## Ag<sub>2</sub>Zn<sub>9</sub>Ga (P4/mmm)
DFT-r2SCAN results
formation energy: 0.0 eV atom⁻¹

## LuFe<sub>2</sub>Si<sub>2</sub> (I4/mmm)
DFT-r2SCAN results
formation energy: -0.6 eV atom⁻¹

## Co<sub>4</sub>Pt (I4/m)
DFT-r2SCAN results
atomic volume: 12 Å³/atom

## MgZr<sub>6</sub>Sb<sub>2</sub> (P-62m)
DFT-r2SCAN results
ρλ along the worst axis: 40.2 ×10⁻¹⁶ Ω m²